When VSi₂ (Fddd) is calculated with LDA (remark: doubtful: it includes the strain energy of another functional's geometry), the relative energy E_rel (reference: P6422 structure) is 25.35 meV atom⁻¹.
When InSbGeS₄ (R3m) is calculated with r²SCAN+rVV10, the theoretical density is 4.674 g cm⁻³, the mean nearest-neighbor separation is 2.626 Å, the a is 3.837 Å, the unit-cell edge length c is 36.56 Å and the average first-shell bond length around the S site is 2.710 Å.
We ran r2SCAN on delta′-Ti₂N and found that its frequency of the lowest Γ-point optical mode (negative values denote imaginary frequencies) is 217.0 cm^-1.
We ran r2SCAN on LuAlO₃ (Imma) and found that its formation energy is -3.6 eV atom⁻¹.